{"compound": "Be4SiN4", "space_group": "P63mc", "system": "(0001) surface", "method": "DFT-r2SCAN", "remark": "may be polar", "surface energy [J/m2]": 2.29}
{"compound": "L21 Cu2MnAl(211) surface", "method": "DFT-r2SCAN", "surface energy [J/m2]": 1.76}